1. CrMo2Si6 (space group C222, #21): MACE-MPA-0 (machine-learned potential) V/N 13.1 A^3/atom
2. NbWCo10 (space group P312), at 4.5 GPa: r²SCAN volume change -1.917 %
3. ZnFe2Si (space group P4/mmm, #123), +4.5% [001] uniaxial strain, lateral dimensions fixed: PBEsol+SOC average DOS within approximately ±0.2 eV of the Fermi level 0.978 states/eV per atom, max. atomic spin moment ms 0.762 μ_B, maximum absolute local orbital moment 0.034 μ_B
4. Ca3FeRuO8 (space group R3m): PET-OMat-S (machine-learned potential) V/N 13.9 A^3/atom